{"compound": "(101)-oriented alpha-cristobalite SiO2 with 4.9 Q3 Si-OH surface sites per nm²", "system": "band of the O-H stretch of hydrogen-bonded OH bonded to Si (one mode per cell) at the reacting site before the step O-MoCl4* + SiH4 → O-MoHCl3* + SiH3Cl (earlier: MoCl5 binds at O-H and loses Cl as HCl), cell covering 1.6 square nanometres", "method": "rev-vdW-DF2", "remark": "not checked against measurements", "integrated IR absorption intensity per cell, polarised along the surface normal [km/mol]": 73}